First-principles data

Q: What does r2SCAN+rVV10 give for Sc3InO in Pm-3m (partner: Mg(0001))?
A: The interfacial adhesion work W_adh with Mg(0001) at the r²SCAN+rVV10 level is 2.05 J/m^2 and the wetting ratio with the magnesium (0001) surface calculated using r2SCAN with the rVV10 van der Waals correction is 1.45.

Task: estimate the r2SCAN+rVV10 result for KPaN2 in R-3m (partner: Mg(0001)).
Answer: interfacial adhesion work W_adh with Mg(0001) at the r²SCAN+rVV10 level 0.43 J/m^2, wetting ratio with the magnesium (0001) surface calculated using r2SCAN with the rVV10 van der Waals correction 0.30 and interface energy with Mg(0001) (r2SCAN+rVV10) 1.10 J/m^2

Q: What does r2SCAN+rVV10 give for D022 NbAl3 in I4/mmm (partner: Mg(0001))?
A: The interfacial adhesion work W_adh with Mg(0001) at the r²SCAN+rVV10 level is 2.23 J/m^2 and the wetting ratio with the magnesium (0001) surface calculated using r2SCAN with the rVV10 van der Waals correction is 1.57.

Task: estimate the r2SCAN+rVV10 result for Hf6IrSb2 in P-62m (partner: Mg(0001)).
Answer: interfacial adhesion work W_adh with Mg(0001) at the r²SCAN+rVV10 level 2.27 J/m^2 and wetting ratio with the magnesium (0001) surface calculated using r2SCAN with the rVV10 van der Waals correction 1.60

Q: What does r2SCAN+rVV10 give for Nd2PtSi3 in Fmmm (partner: Mg(0001))?
A: The interfacial adhesion work W_adh with Mg(0001) at the r²SCAN+rVV10 level is 1.58 J/m^2, the wetting ratio with the magnesium (0001) surface calculated using r2SCAN with the rVV10 van der Waals correction is 1.11 and the interface energy with Mg(0001) (r2SCAN+rVV10) is 0.52 J/m^2.

Task: estimate the r2SCAN+rVV10 result for NdMg3Pt2 in P6/mmm (partner: Mg(0001), face: (0 0 1)).
Answer: interfacial adhesion work W_adh with Mg(0001) at the r²SCAN+rVV10 level 2.30 J/m^2

Q: What does r2SCAN+rVV10 give for Sc2Mg2N in R-3m?
A: The interfacial adhesion work W_adh with Mg(0001) at the r²SCAN+rVV10 level is 2.42 J/m^2 and the wetting ratio with the magnesium (0001) surface calculated using r2SCAN with the rVV10 van der Waals correction is 1.71.

Q: What does r2SCAN+rVV10 give for PaAl3 in P63/mmc (partner: Mg(0001))?
A: The interfacial adhesion work W_adh with Mg(0001) at the r²SCAN+rVV10 level is 1.93 J/m^2, the wetting ratio with the magnesium (0001) surface calculated using r2SCAN with the rVV10 van der Waals correction is 1.36 and the interface energy with Mg(0001) (r2SCAN+rVV10) is 0.42 J/m^2.